With r²SCAN+rVV10, we obtain for CsNb(AsO4)2 (C2/m) a magnetic moment of 0.00 μB/atom.
With rev-vdW-DF2, we obtain for monoclinic lead scandium bromide (PbSc₂Br₈) (P2) a magnetic moment of 0.00 μB/atom.
Calculations on rhombohedral nickel manganese iron oxide (Ni₂MnFeO₆) (R3) with r²SCAN+U yield a magnetic moment of 0.70 μB/atom.
With r²SCAN+rVV10, we obtain for Pb3O2Br2 (Pnma) a magnetic moment of 0.00 μB/atom.
With r²SCAN+rVV10, we obtain for triclinic beryllium gallium iodide (BeGa₂I₄) (P1) a magnetic moment of 0.00 μB/atom.
With r2SCAN meta-GGA, we obtain for monoclinic calcium yttrium oxide (Ca₂YO₃) (C2/m) a magnetic moment of 0.00 μB/atom.
Calculations on ZnGeS2 (Pnma) with r2SCAN meta-GGA yield a magnetic moment of 0.00 μB/atom.
Calculations on tetragonal ruthenium bismuth iodide (RuBi₄I₂) (I4/m) with rev-vdW-DF2 yield a magnetic moment of 0.00 μB/atom.
With r²SCAN+rVV10, we obtain for RbCaSb (P4/nmm) a magnetic moment of 0.00 μB/atom.
Calculations on cubic intermetallic Zr₆PbBi (Pm3̄) with r2SCAN meta-GGA (remark: the magnetic order is undecided) yield a magnetic moment of 0.24 μB/atom.
With r²SCAN+rVV10, we obtain for orthorhombic platinum tantalum telluride (PtTaTe₅) (Cmcm) a magnetic moment of 0.00 μB/atom.
Calculations on tetragonal intermetallic MgGaAl (I4₁/amd) with r2SCAN meta-GGA yield a magnetic moment of 0.00 μB/atom.